DFT results

Lu2SSe2 (C2/m), C2/m order
functional: PBEsol
remark: doubtful: it relaxed to a cell whose proportions differ from the given one's by over 8%
formation energy per atom: -1.87 eV/atom

Pb3Se4 (Pbam)
functional: mBEEF
remark: doubtful: it includes the strain energy of another functional's geometry
formation energy per atom: -0.26 eV/atom

KAgF2 (#51)
functional: PBEsol+D3
formation energy per atom: -1.73 eV/atom

Ta2MoPt (#123)
functional: GAM
formation energy per atom: -0.29 eV/atom

CaFe2C2 (#139)
functional: r2SCAN-L
formation energy per atom: -0.12 eV/atom

AlGa2 (I4/mmm)
functional: PBEsol
formation energy per atom: 0.02 eV/atom

HfPt2Se5Te (#8)
functional: HSE06
remark: doubtful: it includes the strain energy of another functional's geometry
formation energy per atom: -0.75 eV/atom

HfZrSiP (#187)
functional: PET-MAD-S 1.6 (machine-learned potential)
formation energy per atom: -1.08 eV/atom

Co3Mo2Al (#123)
functional: MACE-MPA-0 (machine-learned potential)
formation energy per atom: -0.16 eV/atom

ZrRuCoGe (#216)
functional: HSE06
remark: doubtful: it includes the strain energy of another functional's geometry
formation energy per atom: -0.66 eV/atom

Mn5Co (#189)
functional: LDA
remark: doubtful: it includes the strain energy of another functional's geometry
formation energy per atom: -0.07 eV/atom

Rh3Ni5 (#65)
functional: r2SCAN
formation energy per atom: 0.02 eV/atom

SnMoTe4 (#8)
functional: SCAN+rVV10
remark: doubtful: it includes the strain energy of another functional's geometry
formation energy per atom: 0.00 eV/atom

Ti3NbN2 (#74)
functional: PBEsol
formation energy per atom: -1.38 eV/atom

PbCd3S3Se (R3m)
functional: PET-OMAD-S (machine-learned potential)
formation energy per atom: -0.52 eV/atom

RuCo2PtRh2Al6 (Pmm2)
functional: PET-OMat-S (machine-learned potential)
formation energy per atom: -0.85 eV/atom

RbNaZn3O4 (Cm)
functional: MACE-MPA-0 (machine-learned potential)
formation energy per atom: -1.51 eV/atom

MoMnFeGa (F-43m)
functional: HSE06
formation energy per atom: 0.59 eV/atom

Ag6InGe (#69)
functional: r2SCAN
formation energy per atom: 0.06 eV/atom

C6H8I2N2Ni (#13)
functional: HSE06
remark: doubtful: it includes the strain energy of another functional's geometry
formation energy per atom: -0.21 eV/atom

niobium carbide (#71)
functional: MS0
remark: doubtful: it includes the strain energy of another functional's geometry
formation energy per atom: -0.50 eV/atom
measured: NbC (Fm-3m): formation enthalpy -138.9 kJ/mol, or -0.7198 eV/atom (298 K)

Li3LaSb2 (P-3m1)
functional: HSE06
remark: doubtful: it includes the strain energy of another functional's geometry
formation energy per atom: -1.03 eV/atom

Nb2Co8NiTa (P3m1)
functional: SevenNet-0 (machine-learned potential)
formation energy per atom: -0.15 eV/atom

LaAg2Si2 (#139)
functional: PET-OMat-S (machine-learned potential)
formation energy per atom: -0.48 eV/atom